First-principles data

melilite-type La2Be2GeO7, p-type transport / r2SCAN + SOC / S (300 K, doping 1e+18 cm⁻³) 610 μV/K / S (300 K, doping 1e+19 cm⁻³) 413 μV/K / S (300 K, doping 1e+20 cm⁻³) 222 μV/K / S (300 K, doping 1e+21 cm⁻³) 71 μV/K